| crystal | space group | case | method | remark | result |
|---|---|---|---|---|---|
| Nb2PtSi2 | P4/mbm | neutral Si-on-Pt antisite, 30-atom cell | r²SCAN | - | density of states within about 0.4 eV of the Fermi level 0.518 states/eV per atom |
| La₃RhAl₃Ge₂ (10-10) | P-62m | 18.7 Å film | r2SCAN+D3(BJ)-ATM+SOC | - | density of states within about 0.2 eV of the Fermi level 0.432 states/eV per atom |
| Al₅As₃Se₃ | Pm | neutral missing aluminum atom (VAl) (next to 4 As), 33-atom cell, from the pure elements | rMS-RPBEl | doubtful: it includes the strain energy of another functional's geometry | formation energy 4.28 eV |
| Ti₂NbIn (1 1 0) | P4/mmm | 4.7 Å film | HSE06 | doubtful: it includes the strain energy of another functional's geometry | surface energy 1.86 J/m² |
| RbAg₂PS₂Se₂ | C2 | neutral selenium on the sulfur site (SeS), 32-atom cell | PBEsol | doubtful: the result may have an error that comes from the set-up or the analysis | mean outward shift of the defect site's first shell of neighbours 0.068 Å |
| 3R-silver indium oxide | - | calcium dopant on a silver site (CaAg), 1 in 7 | r²SCAN | - | lattice constant a 3.294 Å; lattice constant c 19.16 Å; mean distance from the doped site to its 2 nearest neighbours 2.170 Å; change in volume per atom 1.745 % |
| Ga₇AlN₈ | P3m1 | carbon dopant on a nitrogen site (CN) (site 6 of 8), 12.5% C | r²SCAN | - | lattice constant a 3.171 Å; lattice constant c 20.94 Å; mean distance from the doped site to its 4 nearest neighbours 2.008 Å; change in volume per atom 1.286 % |
| Fe₃Ni (0001) | R-3m | 5.7 Å film | HSE06 | - | work function 3.81 eV |
| Mg₂Si₃O₈ | C2/m | - | r²SCAN | - | electron effective mass 0.41 electron masses |
| FeNi₅ (0 1 0) | Cmmm | 15.6 Å film | MEAM (force field) | - | surface energy 1.96 J/m² |
| YCoRuGe2 | I-4m2 | (100) surface, 4.0 Å film | PBEsol+SOC | - | density of states within about 0.2 eV of the Fermi level 0.899 states/eV per atom; largest orbital moment on one atom, in size 0.059 μB |
| germanium(II) sulfide | - | free-standing 2D crystal | PBEsol | - | ionization energy 4.60 eV |